Calculated properties

When a substitutional Nb impurity at the In site (Nb_{In}) in rock-salt AsIn (1/16 substitution) is calculated with r²SCAN (remark: doubtful), the substitutional energy is -0.3 eV.
When Br substituting for S (site 2 of 3) in Li3PS4 (space group Pmn21) (1 in 16) is calculated with HSE, the substitutional energy is 0.6 eV.